First-principles data

A (010) surface slab of V3WRu2 (around 13 Å thick, {110} surface in the parent cubic setting, substitutional Mn on the outermost Ru sites) was studied in HSEsol, where its computed energy band gap equals 0.0 eV.
the (110) ordered Hf0.5Zr0.5Si surface (P4/mmm) (slab thickness = 5.3 Å) was studied in r2SCAN meta-GGA, where its computed energy band gap equals 0.0 eV.
Within PBEsol+SOC, the (001) surface of UCrO4 (P21/c) (10.7 Å film) (remark: doubtful: the gap is so narrow that the bands may be crossed or inverted) is found to have a computed energy band gap of 0.0 eV.
Within PBEsol+DMFT, TaCrGe (P-62m) is found to have a computed energy band gap of 0.0 eV.
BaMg2Ag4Zn (R-3m) was studied in HSE06 hybrid DFT, where its computed energy band gap equals 0.0 eV.
the (010) ZnVO3 surface (Cmcm) (slab thickness = 10.2 Å) was studied in HSE06 hybrid DFT, where its computed energy band gap equals 3.2 eV.
Within HSE06 hybrid DFT, the (100) surface of Ta3Ge2 (P4/mbm) (10.2 Å film) is found to have a computed energy band gap of 0.0 eV.
Within HSE06 hybrid DFT, Ag2Al2TeSe3 (C2) is found to have a computed energy band gap of 2.2 eV.
Within HSE06 hybrid DFT, the (11-20) CoNi2Zn surface (R-3m) (slab thickness = 3.8 Å) is found to have a computed energy band gap of 0.0 eV.
Within r2SCAN+rVV10, the (10-10) MoNi5 surface (P-62m) (slab thickness = 15.1 Å) is found to have a computed energy band gap of 0.0 eV.
Within r2SCAN meta-GGA, YNi2Zn4 (I4/mmm) is found to have a computed energy band gap of 0.0 eV.
Ag4BiSb3O4S4 (I4mm) was studied in HSE06+D3, where its computed energy band gap equals 1.0 eV.
A (11-20) surface slab of Zr2InN (approximately 10 Å thick, indexed in the ordered unit cell, with Ga on the outermost In sites) was studied in HSE06 hybrid DFT, where its computed energy band gap equals 0.0 eV.
Within HSE06 hybrid DFT, the (010) Pt5In surface (Cmmm) (slab thickness = 17.9 Å) is found to have a computed energy band gap of 0.0 eV.
A (0001) film of Mn2Bi3 (about 9 Å thick) was studied in HSE03, where its computed energy band gap equals 0.0 eV.
Within r2SCAN+D4, a sheet of Bi2S2Se (R-3m) (2 layers) is found to have a computed energy band gap of 1.2 eV.
CaCo2P2 (P4/nmm) was studied in PBEsol+SOC, where its computed energy band gap equals 0.0 eV.
Within HSE06 hybrid DFT, CaTlInPbBr6 (R3) is found to have a computed energy band gap of 3.9 eV.
Within HSE06 hybrid DFT, the (110) AgCuIn2Bi2 surface (F222) (slab thickness = 7.2 Å) is found to have a computed energy band gap of 0.0 eV.
Within r2SCANh, In3Ga2ScN6 (Pmm2) is found to have a computed energy band gap of 1.7 eV.
NiSO (P4/nmm) was studied in r2SCAN meta-GGA, where its computed energy band gap equals 0.0 eV.
The (001) surface of Mg2GeSi2O8 (C2/m) (22.9 Å film) was studied in HSE06 hybrid DFT, where its computed energy band gap equals 4.3 eV.
La2TiZnBi2O2 (P-4m2) was studied in DFT (PBEsol), where its computed energy band gap equals 0.0 eV.
Within HISS, the (010) surface of Zr2Co2Al (Immm) (15.6 Å film) is found to have a computed energy band gap of 0.0 eV.
Within HSEsol, the (110) Co2Pd2Ni surface (I4mm) (slab thickness = 7.4 Å) is found to have a computed energy band gap of 0.0 eV.
Within HSE06 hybrid DFT, Ni3AuSn6 (C2/m) is found to have a computed energy band gap of 0.0 eV.
Within HSE06 hybrid DFT, the (10-10) CaIrSn surface (P-62m) (slab thickness = 6.2 Å) is found to have a computed energy band gap of 0.0 eV.
Within DFT (PBEsol), TaV2Co5 (Cmmm) is found to have a computed energy band gap of 0.0 eV.
A 2D form of CoSeS (P3m1) (2 ML) was studied in HSE06 hybrid DFT, where its computed energy band gap equals 0.0 eV.
the (100) VCo4Ga3 surface (I4/mmm) (slab thickness = 6.0 Å) was studied in r2SCAN meta-GGA (remark: doubtful), where its computed energy band gap equals 0.0 eV.
Within HSE03, Hf2Ga2Al (Fdd2) is found to have a computed energy band gap of 0.0 eV.
the (11-20) InGa3N2As2 surface (P3m1) (slab thickness = 5.4 Å) was studied in HSE06 hybrid DFT, where its computed energy band gap equals 1.3 eV.